Formula & Symmetry & System & Functional & Result \\
\hline
TaNbVO6 & P-31c & - & r²SCAN+U & E_f -2.91 eV/atom \\
Os3SrBa2O12 & R-3m & 189Os Mössbauer spectrum & r2SCAN meta-GGA & Os IS (vs. 189Ir source) -0.98 mm/s \\